When a (001)-oriented surface of InAsSe [Pnma] (Se-terminated, with In beneath) is calculated with r2SCAN+rVV10, the displacement of surface selenium atoms away from the middle of the slab is 0.01 Å.
We ran r2SCAN with HSE06 band edges on selenium at the arsenic position (Se_As) in Ti2RhIrAs2 [Pm] (1a site (0.37, 0, 0.12), most favorable growth conditions for the defect) (remark: further charges may be stable) and found that its formation energy with the Fermi level at midgap is 1.17 eV.
When interstitial Se in 3R-WSe2 [R3m] (in the growth that favours it most) is calculated with r2SCAN+rVV10 with HSE06 band edges, the defect formation energy ΔH_D,q (q = +2, E_F = E_V) is 4.58 eV, the defect formation energy ΔH_D,q (q = +1, E_F = E_V) is 4.05 eV, the defect formation energy ΔH_D,q (q = 0, E_F = E_V) is 3.97 eV, the defect formation energy ΔH_D,q (q = -1, E_F = E_V) is 6.02 eV and the defect formation energy ΔH_D,q (q = -2, E_F = E_V) is 7.38 eV.
When CuSeF [C2/m] is calculated with r2SCAN+rVV10, the total magnetic moment per atom is 0.00 μB per atom.
We ran HSE on a complex of interstitial hydrogen and interstitial hydrogen (H_i–H_i) in alpha-quartz SiO2 [P3_221] (remark: the host may rearrange around H_i–H_i(-2)) and found that its metastable double acceptor level (-/2-) above E_v is 5.76 eV and its metastable double acceptor level (-/2-) below E_c is 2.02 eV.
We ran r²SCAN on a (110)-oriented surface of BiGaAl2O6 [C2/c] (O-terminated, with Bi beneath, from the bulk band edges) and found that its E_vac − E_VBM is 6.24 eV.
We ran r²SCAN on a (001)-oriented surface of tetragonal Gd2Mo3O12 (O-terminated, with Mo beneath) and found that its surface energy σ is 0.57 J m⁻².
We ran r2SCAN+rVV10 with HSE06 band edges on Nb on Sn's site in MgSnSb2 [I-42d] and found that its donor level (+/0) above E_v is 0.18 eV, its donor level (+/0) below E_c is 0.85 eV, its acceptor level (0/-) above E_v is 0.70 eV and its acceptor level (0/-) below E_c is 0.32 eV.
We ran HSE on a (100)-oriented surface of ZnGaON [Pca2_1] (ZnGaON-terminated, with ZnGaON beneath, from the bulk band edges) and found that its E_vac − E_VBM is 6.60 eV.
We ran HSE on a bismuth interstitial (Bi_i) in LaBi3Te6 [P2_1/m] (remark: further charges may be stable) and found that its triple donor level (3+/2+) above E_v is 0.46 eV, its triple donor level (3+/2+) below E_c is 0.67 eV, its double donor level (2+/+) above E_v is 0.51 eV and its double donor level (2+/+) below E_c is 0.62 eV.
We ran r2SCAN with HSE06 band edges on silicon at the arsenic position (Si_As) in NASICON-type NaHf2(AsO4)3 (remark: further charges may be stable) and found that its acceptor level (0/-) above E_v is 1.78 eV and its acceptor level (0/-) below E_c is 4.42 eV.
We ran HSE on a (110)-oriented surface of AsSe2 [C2/m] (As-terminated, with AsSe beneath, from the bulk band edges) and found that its E_vac − E_VBM is 5.09 eV.